1. Fe3Co4Ge (space group P4/mmm, no. 123): r2SCAN meta-GGA lightness (L*) 80, redness (a*) 1, yellowness (b*) 3, chroma in the CIE L*a*b* colour space 3
2. Sr3Zn2In2 (space group C2/m, no. 12): r2SCAN meta-GGA lightness (L*) 81, redness (a*) 3, yellowness (b*) 9, chroma in the CIE L*a*b* colour space 10
3. ZrPd5P (space group P4/mmm, no. 123): r2SCAN meta-GGA lightness (L*) 82, redness (a*) -4, yellowness (b*) 8, chroma in the CIE L*a*b* colour space 9
4. ScIrPtAl (space group F-43m, no. 216): r2SCAN meta-GGA lightness (L*) 73, redness (a*) 5, yellowness (b*) 18, chroma in the CIE L*a*b* colour space 19
5. Ruddlesden–Popper Sr2LaMn2O7: r2SCAN+U lightness (L*) 42, redness (a*) 5, yellowness (b*) 2, chroma in the CIE L*a*b* colour space 5
6. SrIr2Zn3 (space group Cmcm, no. 63): r2SCAN meta-GGA lightness (L*) 77, redness (a*) -2, yellowness (b*) 6, chroma in the CIE L*a*b* colour space 6
7. Y2Pt3GeSi4 (space group P-4m2, no. 115): r2SCAN meta-GGA lightness (L*) 77, redness (a*) 1, yellowness (b*) 1, chroma in the CIE L*a*b* colour space 1
8. Ti3BBi (space group P6_3/mmc, no. 194): r2SCAN meta-GGA lightness (L*) 71, redness (a*) 8, yellowness (b*) -3, chroma in the CIE L*a*b* colour space 8